With HSE06 ΔSCF on r2SCAN+rVV10 geometries, we obtain for a surface F atom (bonded to Al; 0.1 Å below the adsorbate-free surface's top heavy atom; F-Al 1.67 Å) beside intact adsorbed HCl on partially F-terminated AlN(0001) (three F to every four top Al atoms) (adsorbate coverage of 1.00 per nm²) (remark: its lab check passed, but had no case like this; the slab has an unscreened polarization field; the slab's own field lowers the top's lines by roughly 0.55 eV against the substrate's; at best metastable, as a reacted form is lower; a bond of the surface opens) a BE(F 1s) relative to E_vac of the surface prior to adsorption (single-line experimental calibration) of 690.34 eV.